Computed values

reaction Ru(CH2CHCH2)2(cod)* → Ru(CH2CHCH2)2* + cod* on Ru(0001) precovered with 7.5 CO per nm², 1.59 nm² cell, cod: 1,5-cyclooctadiene
functional: harmonic transition-state theory on rev-vdW-DF2
remark: this method missed its lab check on clean surfaces' barriers; only an estimate, as no saddle converged; may be too fast, as any rise to the separated fragments isn't counted
decadic logarithm of the forward rate coefficient in s⁻¹ at 200 °C: -10.9
decadic logarithm of the forward rate coefficient in s⁻¹ at 300 °C: -6.5
decadic logarithm of the forward rate coefficient in s⁻¹ at 400 °C: -3.4
log10 of the probability of reaction per impinging gas molecule at 300 °C, provided the layer does not block it: -9.0